Simulation summary

When an O vacancy near the o-Hf₀.₅Zr₀.₅O₂(100)/a-Al₂O₃ interface (0.8 Å into the orthorhombic Hf0.5Zr0.5O2 from interface 1, at a site bonded to 1 Al + 1 Hf + 1 Zr) is calculated with r²SCAN (remark: one site in one model; the same calculation in HSE06 missed its lab check), the effective correlation energy U_eff at charge state +1 is 0.25 eV. We ran HISS on a near-interface V_Ga at SiO₂/GaN(11̄00) (interface 2, 4.3 Å into GaN, 4×N coordination) (remark: one site in one model; the same calculation in HSE06 missed its lab check) and found that its effective correlation energy U_eff at charge state -1 is 0.55 eV and its effective correlation energy U_eff at charge state -2 is 0.55 eV. We ran HSE on N on O's site near the interface of Al2O3 on Al0.25Ga0.75N(0001) (0.7 Å into the amorphous Al2O3 from interface 1, the Ga face, (0001), of Al0.25Ga0.75N against Al2O3, at a site bonded to 2 Al + 1 Ga) (remark: one site in one model; a lower electronic state wasn't relaxed; this method missed its lab check) and found that its effective correlation energy U_eff at charge state +2 is 0.29 eV. When near-interface N vacancy in Si₃N₄/Si(111) (0.8 Å from interface 1 in a-Si₃N₄, coordinated by 3 Si) is calculated with HSE (remark: one site in one model; this method missed its lab check), the effective correlation energy U_eff at charge state 0 is -0.38 eV. When an O vacancy near the interface of HfO2/SiO2 on Si(001) (model 2) (3.1 Å into the amorphous HfO₂ from interface 3, the second SiO₂/HfO₂ interface, bonded to 3 hafnium atoms) is calculated with r²SCAN (remark: one site in one model; a nearby site is lower; a lower state of another sort isn't counted; includes a wider rearrangement of the stack; not converged with the cell's size; a lower structure may be missing; the same calculation in HSE06 missed its lab check), the effective correlation energy U_eff at charge state +1 is 0.30 eV. We ran TASK on the arsenic vacancy (V_As) close to the interface of indium-terminated InAs(001) with Al₂O₃ (8.2 Å into the InAs from interface 2, the lower cation-terminated (001) face of InAs against Al2O3, at a site bonded to 4 In) (remark: one site in one model; includes a wider rearrangement of the stack; a charge may be bound only by the small cell; the same calculation in HSE06 missed its lab check) and found that its effective correlation energy U_eff at charge state -2 is -0.13 eV. When near-interface V_Ga, fully strained (pseudomorphic) In₀.₅Ga₀.₅As on InP(001) (interface 1, 5.2 Å into In₀.₅Ga₀.₅As, 4×As coordination) is calculated with r²SCAN (remark: one site in one model; the defect moves or rebonds away from this site; not converged with the cell's size; a broken-symmetry spin state; the same calculation in HSE06 missed its lab check), the effective correlation energy U_eff at charge state 0 is -0.51 eV. We ran TASK on interstitial O near the interface of amorphous Al2O3 on amorphous In3GaZn2O8 (2.5 Å into the amorphous In3GaZn2O8 from interface 2, bonded to 1 Ga + 2 In + 1 Zn at charge +1, bonded to 3 In + 1 Zn at charge -2) (remark: one site in one model; not converged with the cell's size; the same calculation in HSE06 missed its lab check) and found that its effective correlation energy U_eff at charge state -1 is -0.49 eV. When H interstitial near the HfO₂–Ge(001) interface (0.5 Å into the Ge from interface 2, the lower (001) face of Ge against HfO2, bonded to 1 O at charge +1, bonded to 1 O at charge -1) is calculated with HISS (remark: one site in one model; the H stays a proton, with its electrons on the stack's own atoms; its depth differs with its charge; the same calculation in HSE06 missed its lab check), the effective correlation energy U_eff at charge state 0 is -5.09 eV. When H_i near the SiO₂/Si₀.₇₅Ge₀.₂₅(110) interface, Si₀.₇₅Ge₀.₂₅ strained to Si (depth 9.5 Å in Si₀.₇₅Ge₀.₂₅ (interface 2), 2-fold Si coordination for q = +1, 1-fold for q = -1) is calculated with HSE (remark: one site in one model; this method missed its lab check), the effective correlation energy U_eff at charge state 0 is -0.54 eV. When interstitial O near the interface of SiO2 on 4H-SiC(11-20) (1.7 Å into the 4H-SiC from interface 2, bonded to 3 Si at charge +2, bonded to 1 C + 1 Si at charge -2) is calculated with TASK (remark: one site in one model; includes a wider rearrangement of the stack; the same calculation in HSE06 missed its lab check), the effective correlation energy U_eff at charge state -1 is 0.00 eV. When an O vacancy near the interface of amorphous La2O3 on amorphous HfO2 (3.2 Å into the amorphous HfO2 from interface 2, at a site bonded to 3 Hf) is calculated with TASK (remark: one site in one model; not converged with the cell's size; a lower structure may be missing; the same calculation in HSE06 missed its lab check), the effective correlation energy U_eff at charge state +1 is 0.24 eV. We ran HISS on near-interfacial O_i defect in an a-Al₂O₃/a-SiO₂ stack (2.6 Å from interface 1 in the amorphous Al₂O₃ layer, with 1 Al and 1 Si nearest neighbors at charge +1 versus 1 Al and 1 Si at charge -2) (remark: one site in one model; includes a wider rearrangement of the stack; the defect moves or rebonds away from this site; not converged with the cell's size; its depth differs with its charge; the same calculation in HSE06 missed its lab check) and found that its effective correlation energy U_eff at charge state 0 is 0.08 eV. When a near-interface hydrogen interstitial in a-HfO₂/ML-WS₂ (at a depth of 0.4 Å inside the single-layer WS₂ measured from interface 1, with 1 O bond(s) in the +1 charge state and 1 Hf bond(s) in the -1 charge state) is calculated with HISS (remark: one site in one model; its depth differs with its charge; the same calculation in HSE06 missed its lab check), the effective correlation energy U_eff at charge state 0 is -3.45 eV. We ran HISS on an interstitial O2 molecule in amorphous In-Ga oxide (In:Ga = 1:5) (at a site beside a void where it rests at charge 0 as a triplet O2 molecule, with O bonded to no metal, and O bonded to no metal) (remark: a learned potential made the glass; not checked against measurements, and a related check on crystals missed; one site in one model) and found that its effective correlation energy U_eff is -0.27 eV. When an O vacancy near the interface of ZrO₂ on SiO₂ on Si(001) (1.8 Å into the amorphous ZrO₂ from interface 3, the second SiO₂/ZrO₂ interface, bonded to 3 zirconium atoms) is calculated with TASK (remark: one site in one model; a lower structure may be missing; the same calculation in HSE06 missed its lab check), the effective correlation energy U_eff at charge state +1 is 0.28 eV. When near-interfacial O_i defect in an a-Al₂O₃/a-InGa₃Zn₂O₈ stack (interface 1, depth 2.4 Å into a-Al₂O₃, CN(Al) = 3 and CN(O) = 1 for charge 0, CN(Al) = 4 for charge -2) is calculated with HSE (remark: one site in one model; this method missed its lab check), the effective correlation energy U_eff at charge state -1 is -0.57 eV. We ran HISS on near-interface V_Ga, fully strained (pseudomorphic) Al₀.₂₅Ga₀.₇₅N on GaN(0001) (depth 6.2 Å in GaN, interface 1 = Ga-polar (0001) GaN meeting Al₀.₂₅Ga₀.₇₅N, 4 N nearest neighbours) (remark: one site in one model; the defect moves or rebonds away from this site; a broken-symmetry spin state; the same calculation in HSE06 missed its lab check) and found that its effective correlation energy U_eff at charge state +2 is -1.03 eV and its effective correlation energy U_eff at charge state +1 is 1.02 eV. When an O vacancy near the interface of HfO2 on GaN(0001) (4.7 Å into the amorphous HfO2 from interface 2, the N face, (000-1), of GaN against HfO2, at a site bonded to 3 Hf) is calculated with HISS (remark: one site in one model; not converged with the cell's size; a lower structure may be missing; the same calculation in HSE06 missed its lab check), the effective correlation energy U_eff at charge state +1 is -0.41 eV. When Al_Hf near the a-HfO₂/a-Al₂O₃ interface (1.1 Å from interface 2 in a-HfO₂, coordinated by 6 O) is calculated with HISS (remark: one site in one model; includes a wider rearrangement of the stack; involves a charge at which the stack's own anions bond to each other; not converged with the cell's size; the same calculation in HSE06 missed its lab check), the effective correlation energy U_eff at charge state 0 is -0.19 eV. When near-interfacial O_i defect in an a-HfO₂/a-In₂O₃ stack (interface 2, depth 0.3 Å into a-HfO₂, CN(Hf) = 1 and CN(O) = 2 for charge +2, CN(Hf) = 3 for charge -2) is calculated with TASK (remark: one site in one model; the same calculation in HSE06 missed its lab check), the effective correlation energy U_eff at charge state +1 is -0.23 eV. When a Ge vacancy near the interface of HfO2/SiO2 on Si0.75Ge0.25(001) strained to Si (4.5 Å into the Si0.75Ge0.25 from interface 4, the lower (001) face of Si0.75Ge0.25 against SiO2, at a site bonded to 1 Ge + 3 Si) is calculated with TASK (remark: one site in one model; a nearby site is lower; a lower state of another sort isn't counted; not converged with the cell's size; the same calculation in HSE06 missed its lab check), the effective correlation energy U_eff at charge state +1 is 0.45 eV, the effective correlation energy U_eff at charge state 0 is 0.42 eV and the effective correlation energy U_eff at charge state -1 is 0.12 eV. We ran HISS on an O vacancy near the interface of amorphous Al2O3 on monolayer MoS2 (6.2 Å into the amorphous Al2O3 from interface 1, at a site bonded to 3 Al) (remark: one site in one model; a nearby site is lower; a lower state of another sort isn't counted; includes a wider rearrangement of the stack; not converged with the cell's size; a lower structure may be missing; the same calculation in HSE06 missed its lab check) and found that its effective correlation energy U_eff at charge state +1 is -0.89 eV. When a Ge vacancy near the Al₂O₃/Ge(001) interface (4.7 Å inside the Ge from Ge/Al₂O₃ interface 1 (top (001) face of Ge), site with 4 bonds to Ge) is calculated with HSE (remark: one site in one model; includes a wider rearrangement of the stack; not converged with the cell's size; this method missed its lab check), the effective correlation energy U_eff at charge state -3 is 0.32 eV.